{"formula": "AlN", "case": "Ga–Hf defect pair (Ga_Al–Hf_Al), charge 0, spin 1/2, about C1 symmetry, nucleus: Al with 4 N at 1.90 to 1.92 Å, 2.97 Å from the atom with the most spin", "xc": "DD-PBE0 on HSE06 geometries", "remark": "the isotropic part lacks core polarization", "²⁷Al isotropic hyperfine coupling constant [MHz]": 9.69, "²⁷Al dipolar hyperfine coupling b (A_∥ = a_iso + 2b) [MHz]": 8.21}